Formula & Space group & System & Theory & Remark & Result \\
\hline
CoRuSc$_2$ (110) surface & P4/mmm, tetragonal & 6.6 Å film & HSE06 & doubtful: it includes the strain energy of another functional's geometry & surface energy 2.26 J/m2 \\
Bi3AsS6 & Cmc21 & Se substituting for S (next to 1 As and 3 Bi), 1 in 24 & r2SCAN+D3(BJ)-ATM & - & calculated max. energy gap near E$_F$ 1.536 eV; calculated gap between the highest occupied and lowest unoccupied levels 1.536 eV \\
RhZrSb & F$\bar{4}$3m, cubic & - & PBEsol & - & calculated max. energy gap near E$_F$ 1.226 eV; calculated gap between the highest occupied and lowest unoccupied levels 1.226 eV \\
ordered Sn$_{0.375}$Ge$_{0.625}$ & Fmm2, orthorhombic & point defect Si$_\text{Ge}$ (site 2 of 3), 1 in 20 & PBEsol & - & density of states N(E) averaged over approximately E$_F$ ± 0.4 eV 0.098 states/eV per atom \\